Simulation summary

chalcopyrite ZnSiSb<sub>2</sub> was studied in r²SCAN+rVV10, where its mean Zn on-site force constant equals 99 N/m, its mean Si on-site force constant equals 169 N/m and its mean Sb on-site force constant equals 155 N/m.
Within r²SCAN+rVV10, monoclinic ordered Ba<sub>0.25</sub>Sr<sub>0.5</sub>Ca<sub>0.25</sub>Te (space group P2/m, #10) is found to have an rms atomic displacement of barium per Cartesian direction at 0 K of 0.040 Å, an rms atomic displacement of strontium per Cartesian direction at 0 K of 0.046 Å, an rms atomic displacement of calcium per Cartesian direction at 0 K of 0.059 Å and an rms atomic displacement of tellurium per Cartesian direction at 0 K of 0.042 Å.
Within r²SCAN, BiMg2O2(PO4) (space group Pnma) is found to have a linear strain along a (%) per 1% increase in volume of 0.54, an axial strain ε<sub>b</sub> (%) at a volume strain of 1% of 0.20 and a percent expansion of the c axis for 1% volume expansion of 0.26.
Holes in tetragonal BaMg<sub>4</sub>Si<sub>3</sub> (space group P4/mmm, #123) was studied in r²SCAN + SOC (remark: The undoped crystal's own electrons and holes change the coefficient by 10 μV/K or more up to 10²¹ per cm³ at 300 K, up to 10²¹ at 600 K and up to 10²¹ at 900 K, and the second set's often at heavier doping and lower temperature too. Those values hang on the overlap, and on giving electrons and holes the same relaxation time. r2SCAN can close a real gap. HSE06 gives these bands no gap), where its Seebeck coefficient S at T = 600 K and doping concentration 1e+18 cm⁻³ equals 41 μV K⁻¹, its Seebeck coefficient S at T = 600 K and doping concentration 1e+19 cm⁻³ equals 42 μV K⁻¹, its Seebeck coefficient S at T = 600 K and doping concentration 1e+20 cm⁻³ equals 52 μV K⁻¹ and its Seebeck coefficient S at T = 600 K and doping concentration 1e+21 cm⁻³ equals 78 μV K⁻¹.
trigonal SrMnTeO<sub>6</sub> (space group P312, #149) (at 600 K) was studied in r²SCAN+U, where its median velocity of phonons carrying heat along the best-conducting direction equals 2.4 km s⁻¹ and its median heat-carrier lifetime in the most thermally conductive direction equals 5.5 ps.
YScN2 (space group R-3m) was studied in HSE06 + SOC, where its thermopower of the undoped material at 600 K assuming DOS-proportional scattering equals -434 μV K⁻¹ and its thermopower of the undoped material at 900 K assuming DOS-proportional scattering equals -346 μV K⁻¹.
Within r²SCAN, rhombohedral AuInS<sub>2</sub> (space group R-3m, #166) is found to have an rms atomic displacement of gold per Cartesian direction at 298 K of 0.140 Å, an rms atomic displacement of indium per Cartesian direction at 298 K of 0.117 Å and an rms atomic displacement of sulfur per Cartesian direction at 298 K of 0.108 Å.
orthorhombic Sr<sub>2</sub>MgS<sub>3</sub> (space group Pnma, #62) was studied in r²SCAN, where its electronic dielectric constant equals 4.38, its ionic part of the relative permittivity equals 6.80, its refraction index equals 2.09, its Δn equals 0.023, its reflectance R (hν < E<sub>g</sub>) equals 0.125 and its electronic polarizability α<sub>e</sub> equals 18.7 Å³ per formula unit.
Within r²SCAN, Zr2O(PO4)2 (space group Cmce) is found to have an electron Fröhlich parameter α<sub>e</sub> of 4.77, an E<sub>b</sub> (electron polaron) of 409 meV, a Fröhlich electron-phonon coupling parameter for holes of 6.08 and an average longitudinal optical (LO) phonon energy of 79 meV.
Within r²SCAN, GdBi2O4I (space group P4/mmm) (at 300 K) is found to have a κ<sub>L</sub> along a in a single 100 nm grain of 6.1 W/m-K, a b-axis lattice thermal conductivity of a single 100 nm grain of 6.1 W/m-K and a κ<sub>L</sub> along c in a single 100 nm grain of 0.80 W/m-K.
Within r²SCAN+U, TiVO3 (space group R-3) is found to have a mean Ti on-site force constant of 328 N/m, a mean V on-site force constant of 226 N/m and a mean O on-site force constant of 202 N/m.
Electron transport in monoclinic InP<sub>3</sub>O<sub>9</sub> (indium metaphosphate) (space group Cc, #9) was studied in HSE06 + SOC, where its Seebeck coefficient S at T = 600 K and doping concentration 1e+18 cm⁻³ equals -515 μV K⁻¹, its Seebeck coefficient S at T = 600 K and doping concentration 1e+19 cm⁻³ equals -319 μV K⁻¹ and its Seebeck coefficient S at T = 600 K and doping concentration 1e+20 cm⁻³ equals -140 μV K⁻¹.